We ran PBEsol on CuAlSeTe (space group #24) and found that its calculated band gap is 0.72 eV.

We ran B1WC on Al2PSb (space group #31) and found that its calculated band gap is 1.29 eV.

When WPt (space group #51) is calculated with HISS, the calculated band gap is 0.00 eV.

We ran r2SCAN on Ta5Ru (space group #12) (uniaxially strained by -1.5% along [010]) and found that its calculated band gap is 0.00 eV.

Measurements on SiO2 (P3221) find a band gap of 9.0 eV (quartz, approximate). We ran DD-PBE0 on α-quartz silica (space group #154) and found that its calculated band gap is 10.17 eV.

When Y3Au2In (space group #123) (under biaxial strain of +2% in the (100) plane) is calculated with HSE06, the calculated band gap is 0.00 eV.

We ran r2SCAN on Co3Sn2Ge2 (space group #71) and found that its calculated band gap is 0.00 eV.

Experimentally, V2O5 (Pmmn) has a band gap of 2.23 eV. When V2O5 (vanadium pentoxide) (space group #2) is calculated with HISS+SOC, the calculated band gap is 3.92 eV.

We ran PBEsol on ZrTi2NbN4 (space group #123) and found that its calculated band gap is 0.00 eV.

When BaBi2Al2O7 (space group R32) (-0.75% biaxial strain in the (0001) plane) is calculated with r2SCAN+rVV10, the calculated band gap is 3.88 eV.

When Li2CdSiSe2STe (space group #8) (under biaxial strain of +0.8% in the (001) plane) is calculated with LDA, the calculated band gap is 1.36 eV.

When WSi2 (hexagonal, P6222) is measured, the band gap is 0.4 eV (film, from temperature dependence of resistivity, resistivity versus temperature). When C40 tungsten disilicide (uniaxially strained by +1.6% along [11-20]) is calculated with HSE06, the calculated band gap is 0.33 eV.

We ran HSE06 on Na2In2Se3Te (space group #5) and found that its calculated band gap is 2.27 eV.

We ran r2SCAN50 on AlGa4N3O3 (space group Pmm2) and found that its calculated band gap is 7.17 eV.

When HfSn3S8 (space group R-3m) is calculated with optB86b-vdW, the calculated band gap is 0.69 eV.

When CsAlTe2 (space group #140) is calculated with evGW@r2SCAN, the calculated band gap is 3.58 eV.